## amorphous SiO2 with 4.1 OH per nm², dichlorobis(cyclopentadienyl)hafnium adsorbed on a full inhibitor layer of acetic acid (bound by AcOH + OH* → C2H3O2* + H2O; 3.4 per nm²), less one molecule per cell,, 1.45 nm² cell, gas at 10 Pa
transition-state theory on rev-vdW-DF2//r²SCAN+rVV10 results
remark: not checked against measurements; one patch of a glass that a learned potential made; the slab has a lower form; with estimated vibrations
log10 of the equilibrium fractional coverage of the molecular (non-dissociated) precursor state at 250 °C, ignoring its reactions: -6.2

## NH2/NH-terminated amorphous Si3N4 (4.3 NH2/nm², 4.3 NH/nm²), HfCl4 adsorbed on a full inhibitor layer of dichlorodimethylsilane (bound by SiMe2Cl2 + H* → SiC2H6Cl* + HCl; 2.6 per nm²), less one molecule per cell,, surface cell area 1.16 nm², p = 10 Pa
transition-state theory on r²SCAN+rVV10 results
remark: not checked against measurements; one patch of a glass that a learned potential made; the slab has a lower form; with estimated vibrations
log10 of the equilibrium fractional coverage of the molecular (non-dissociated) precursor state at 250 °C, ignoring its reactions: 0.0

## bare Ru(0001), RuO4 adsorbed on a full inhibitor layer of isopropanol (bound by iPrOH → C3H7O* + ½ H2; 3.8 per nm²), 1.57 nm² cell, gas at 10 Pa
transition-state theory on optB88-vdW//r²SCAN+rVV10 results
remark: not checked against measurements; the inhibitors move aside, over an unknown barrier; with estimated vibrations
log10 of the equilibrium fractional coverage of the molecular (non-dissociated) precursor state at 250 °C, ignoring its reactions: 0.0

## amorphous Al2O3 with 7.2 OH/nm², MoO2Cl2 adsorbed on a full inhibitor layer of butylphosphonic acid (bound by BuPO3H2 + OH* → PC4H10O3* + H2O; 5.4 per nm²), surface cell area 1.11 nm², p = 10 Pa
transition-state theory on HSE06-D3(BJ)//r²SCAN+rVV10 results
remark: not checked against measurements; one patch of a glass that a learned potential made; the reference layer relaxed to a lower form; the slab has a lower form; with estimated vibrations
log10 of the equilibrium fractional coverage of the molecular (non-dissociated) precursor state at 400 °C, ignoring its reactions: -9.9

## pristine W(110), MoOF4 adsorbed on a full inhibitor layer of acetic acid (bound by AcOH → C2H3O2* + ½ H2; 7.4 per nm²), less one molecule per cell,, surface cell area 1.48 nm², p = 10 Pa
transition-state theory on rev-vdW-DF2//r²SCAN+rVV10 results
remark: not checked against measurements; the inhibitors move aside, over an unknown barrier; with estimated vibrations
log10 of the equilibrium fractional coverage of the molecular (non-dissociated) precursor state at 400 °C, ignoring its reactions: -7.3

## TiN(100) (clean surface), aniline adsorbed, surface cell area 1.16 nm², p = 10 Pa
transition-state theory on optB88-vdW//r²SCAN+rVV10 results
remark: not checked against measurements
log10 of the equilibrium fractional coverage of the molecular (non-dissociated) precursor state at 250 °C, ignoring its reactions: -1.6